TASK predicts that the N_C defect near the polar-face SiO₂/4H-SiC interface (site bound to 4 Si in 4H-SiC, 3.9 Å from interface 1, where its (0001) silicon face meets SiO₂) (remark: one site in one model; shallow levels aren't counted) has a favoured charge state with the Fermi energy at the 4H-SiC VBM of 1 e and a stable defect charge in the n-type limit (EF = E_CBM) of 4H-SiC of -1 e.